Computed values

With transition-state theory on optB88-vdW//r²SCAN+rVV10, we obtain for the reaction O-H* + MoF6 → O-MoF5* + HF on Cu2O(100) surface bearing 5.6 bridging OH groups per nm², representing the native oxide of copper (10 Pa gas pressure, 1.43 nm² cell) (remark: r2SCAN+rVV10 missed its lab check on sticking probabilities; a spin crossing wasn't calculated) a log10 of the reverse rate constant in s⁻¹ (250 °C) of 1.7 and a log10 of the reaction probability per collision (250 °C) of 0.0.
With transition-state theory on optB88-vdW//r²SCAN+rVV10, we obtain for the reaction WF6 → WF5* + F* on clean (110) surface of molybdenum (10 Pa gas pressure, 1.12 nm² cell) (remark: r2SCAN+rVV10 missed its lab check on sticking probabilities; a higher saddle may lie on the way; a lower path may exist) a log10 of the reverse rate constant in s⁻¹ (250 °C) of 4.4.
With transition-state theory on r²SCAN+rVV10, we obtain for the reaction Hf(MeCp)2Me(OMe) → C14H19HfO* + H* (by C-H scission; Hf(MeCp)2Me(OMe) = methoxo(methyl)bis(methylcyclopentadienyl)hafnium) at a full inhibitor layer of trimethoxy(propyl)silane (bound by Si(nPr)(OMe)3 → SiC5H13O2* + CH2O* + ½ H2; 2.0 per nm²) on clean (110) surface of tungsten (10 Pa gas pressure, 1.48 nm² cell) (remark: not checked against measurements; a product has no bond to the surface, and might desorb; the reference layer relaxed to a lower form; with estimated vibrations) a log10 of the reverse rate constant in s⁻¹ (250 °C) of 3.9.
Calculations on the reaction O-H* + HfCp(OMe)3 → O-Hf(C5H5)(OMe)2* + MeOH (HfCp(OMe)3 = (cyclopentadienyl)trimethoxohafnium) on amorphous Ta2O5 with 4.7 OH per nm² (1.27 nm² cell, gas at 10 Pa) with transition-state theory on r²SCAN+rVV10 (remark: this method missed its lab check on sticking probabilities; one patch of a glass that a learned potential made; the slab has a lower form; with estimated vibrations) yield a log10 of the reverse rate constant in s⁻¹ (250 °C) of 9.5 and a log10 of the reaction probability per collision (250 °C) of 0.0.
Calculations on the reaction HfCp(NMe2)3 → C11H22HfN3* + H* (by C-H scission; HfCp(NMe2)3 = (cyclopentadienyl)tris(dimethylamido)hafnium) at a full inhibitor layer of ethanol (bound by EtOH → C2H5O* + ½ H2; 4.7 per nm²) on clean (111) surface of copper (10 Pa gas pressure, 1.48 nm² cell) with transition-state theory on r²SCAN+rVV10 (remark: not checked against measurements; a product has no bond to the surface, and might desorb; the inhibitors move aside, over an unknown barrier; with estimated vibrations) yield a log10 of the reverse rate constant in s⁻¹ (250 °C) of 12.0.
Calculations on the reaction MoOCl4 → MoOCl3* + Cl* at a full inhibitor layer of butanethiol (bound by BuSH → C4H9S* + ½ H2; 5.6 per nm²), less one molecule per cell, on clean TiN(100) (10 Pa gas pressure, 1.78 nm² cell) with transition-state theory on rev-vdW-DF2//r²SCAN+rVV10 (remark: not checked against measurements; from a constrained structure, not a true saddle; other bonds change too; the inhibitors move aside, over an unknown barrier; the reference layer relaxed to a lower form; the top may be a constrained point on the way into the layer; with estimated vibrations) yield a log10 of the reverse rate constant in s⁻¹ (400 °C) of 8.9.
Calculations on the reaction [C4H6O]H* + RuO4 → [C4H6O]ORuO2(OH)* at a full inhibitor layer of butanal (bound by butanal → C4H7O* + ½ H2; 3.8 per nm²) on bare Ru(0001) (1.57 nm² cell, gas at 10 Pa) with transition-state theory on r²SCAN+rVV10 (remark: not checked against measurements; its electronic state is in doubt; with estimated vibrations) yield a log10 of the reverse rate constant in s⁻¹ (250 °C) of -4.8 and a log10 of the reaction probability per collision (250 °C) of 0.0.
With transition-state theory on r²SCAN+rVV10, we obtain for the reaction O-H* + MoOCl4 → O-MoOCl3* + HCl at a full inhibitor layer of acetylacetone (enol) (bound by Hacac + OH* → C5H7O2* + H2O; 3.6 per nm²) on a-Al2O3 with a surface OH coverage of 7.2 per nm² (10 Pa gas pressure, 1.11 nm² cell) (remark: not checked against measurements; a product has no bond to the surface, and might desorb; from a constrained structure, not a true saddle; one patch of a glass that a learned potential made; the slab has a lower form; with estimated vibrations) a log10 of the reverse rate constant in s⁻¹ (400 °C) of 10.8.
Calculations on the reaction MoO2Cl2 → MoO2Cl* + Cl* at a full inhibitor layer of trimethoxy(propyl)silane (bound by Si(nPr)(OMe)3 + H* → SiC5H13O2* + CH4O; 2.5 per nm²) on amorphous HfO2 with 6.7 OH per nm² (1.19 nm² cell, gas at 10 Pa) with transition-state theory on r²SCAN+rVV10 (remark: not checked against measurements; from a constrained structure, not a true saddle; in the adsorbed product the ligand only bridges to the surface; one patch of a glass that a learned potential made; the top may be a constrained point on the way into the layer; with estimated vibrations) yield a log10 of the reverse rate constant in s⁻¹ (400 °C) of 4.9.
Calculations on the reaction B2H6 → B2H6* (in which its B-H bond parts) on a-Si3N4 slab terminated by NH2 (4.3 nm⁻²) and NH (4.3 nm⁻²) (10 Pa gas pressure, 1.16 nm² cell) with transition-state theory on optB88-vdW//r²SCAN+rVV10 (remark: r2SCAN+rVV10 missed its lab check on sticking probabilities; its edge-sharing tetrahedra may be unusually reactive; one patch of a glass that a learned potential made; other bonds change too; the slab has a lower form) yield a log10 of the reverse rate constant in s⁻¹ (250 °C) of 7.0.
With transition-state theory on optB88-vdW//r²SCAN+rVV10, we obtain for the reaction O-H* + Ru(acac)3 → O-Ru(acac)2* + Hacac (Ru(acac)3 = tris(acetylacetonato)ruthenium) at a full inhibitor layer of (dimethylamino)trimethylsilane (bound by SiMe3(NMe2) + H* → SiC3H9* + C2H7N; 2.8 per nm²), less one molecule per cell, on amorphous SiO2 with 4.1 OH per nm² (1.45 nm² cell, gas at 10 Pa) (remark: not checked against measurements; from a constrained structure, not a true saddle; one patch of a glass that a learned potential made; the slab has a lower form; the top may be a constrained point on the way into the layer; with estimated vibrations) a log10 of the reverse rate constant in s⁻¹ (250 °C) of 3.8 and a log10 of the reaction probability per collision (250 °C) of -16.1.
Calculations on the reaction HfCl4 → HfCl3* + Cl* on clean TiSi2(001) with the C54 structure (10 Pa gas pressure, 1.57 nm² cell) with transition-state theory on optB88-vdW//r²SCAN+rVV10 (remark: r2SCAN+rVV10 missed its lab check on sticking probabilities; an unconfirmed saddle; other bonds change too; the product is barely a minimum; the saddle may be that of another motion; the slab has a lower form; with estimated vibrations) yield a log10 of the reverse rate constant in s⁻¹ (250 °C) of 12.7.
Calculations on the reaction MoO2Cl2 → MoO2Cl* + Cl* on clean (111) surface of iridium (10 Pa gas pressure, 1.02 nm² cell) with transition-state theory on rev-vdW-DF2//r²SCAN+rVV10 (remark: this method missed its lab check on sticking probabilities; a higher saddle may lie on the way) yield a log10 of the reverse rate constant in s⁻¹ (250 °C) of 11.0.
With transition-state theory on rev-vdW-DF2//r²SCAN+rVV10, we obtain for the reaction O-H* + MoCp2H2 → O-MoH2(C5H5)* + CpH (MoCp2H2 = bis(cyclopentadienyl)dihydridomolybdenum) on hydroxylated monoclinic ZrO2(-111), with 4.5 bridging OH per nm² (1.33 nm² cell, gas at 10 Pa) (remark: this method missed its lab check on sticking probabilities) a log10 of the reverse rate constant in s⁻¹ (250 °C) of 7.0 and a log10 of the reaction probability per collision (250 °C) of -11.4.
Calculations on the reaction C6H17N2Si* + H2 → SiMe2(NMe2)2 + H* at a full inhibitor layer of bis(dimethylamino)dimethylsilane (bound by SiMe2(NMe2)2 → SiC6H17N2* + ½ H2; 0.7 per nm²) on clean (0001) surface of cobalt (10 Pa gas pressure, 1.47 nm² cell) with transition-state theory on optB88-vdW//r²SCAN+rVV10 (remark: r2SCAN+rVV10 missed its lab check on layers' densities and losses; a higher saddle may lie on the way) yield a log10 of the reverse rate constant in s⁻¹ (250 °C) of 5.0 and a log10 of the reaction probability per collision (250 °C) of -3.2.